(1 1 0)-oriented cubic TiTaNbIr surface (F-43m), 13.4 Å film
functional: LDA
WF: 4.15 eV

(10-11)-oriented rhombohedral Pt2AuSn4 surface (R-3m), 11.3 Å film
functional: HSE06
remark: doubtful
WF: 4.39 eV

(10-10)-oriented hexagonal Hf3RhAu2Al3 surface (P-62m), 5.8 Å film
functional: PBEsol
WF: 3.70 eV

Sr6Sb3O2 (I4/mmm), (101) surface, 4.9 Å film
functional: HSE06
WF: 3.12 eV

(0 1 0)-oriented orthorhombic LiTaO3 surface (Cmcm), 3.8 Å film
functional: PBEsol
WF: 5.57 eV

LuAgSn, (10-10) film, about 8 Å thick, with Cu for the outermost Ag
functional: HSE06
WF: 4.47 eV

EuPtGe (P213), (001) surface, 6.5 Å film
functional: HISS
remark: doubtful: the cells may differ in a second way, such as a distortion that only some of them made, so their differences needn't come from the stated change
WF: 3.87 eV

rhombohedral NbSn2S6 (R-3), 2D sheet, 2 layers
functional: rVV10
remark: doubtful: the cells may differ in a second way, such as a distortion that only some of them made, so their differences needn't come from the stated change
WF: 6.12 eV